Computed values

- amorphous In63Ga27Zn10 oxide: DFT (r2SCAN) (remark: a learned potential made the glass) ε(0) 15.7
- amorphous Sn<sub>0.53</sub>Ga<sub>0.39</sub>W<sub>0.08</sub>O<sub>1.88</sub>: DFT (r2SCAN) (remark: a learned potential made the glass) ε(0) 13.7
- amorphous Zr<sub>0.73</sub>Sr<sub>0.14</sub>Ta<sub>0.13</sub>O<sub>1.93</sub>: DFT (r2SCAN) (remark: a learned potential made the glass) ε(0) 22.1
- amorphous Hf<sub>0.83</sub>Sc<sub>0.17</sub>O<sub>1.92</sub>: DFT (r2SCAN) (remark: a learned potential made the glass) ε(0) 18.6
- amorphous Si82Al18 oxynitride with 42% N: DFT (r2SCAN) (remark: a learned potential made the glass) ε(0) 6.18